binary-encounter-Bethe (BEB) theory on G0W0 levels//ωB97X-D3(BJ) run on gaseous InCpMe, name: (cyclopentadienyl)(methyl)indium (remark: not checked against measurements) finished: σ_ion (total, electron impact, 8 eV) = 0.234 Å², σ_ion (total, electron impact, 10 eV) = 1.19 Å², σ_ion (total, electron impact, 12 eV) = 2.49 Å², σ_ion (total, electron impact, 15 eV) = 4.89 Å², σ_ion (total, electron impact, 20 eV) = 9.23 Å², σ_ion (total, electron impact, 30 eV) = 15.3 Å²
binary-encounter-Bethe (BEB) theory on G0W0 levels//ωB97X-D3(BJ) run on gaseous Ir(NH2)3, name: triamidoiridium (remark: not checked against measurements) finished: σ_ion (total, electron impact, 8 eV) = 0.116 Å², σ_ion (total, electron impact, 10 eV) = 1.27 Å², σ_ion (total, electron impact, 12 eV) = 2.80 Å², σ_ion (total, electron impact, 15 eV) = 4.99 Å², σ_ion (total, electron impact, 20 eV) = 8.56 Å², σ_ion (total, electron impact, 30 eV) = 13.2 Å²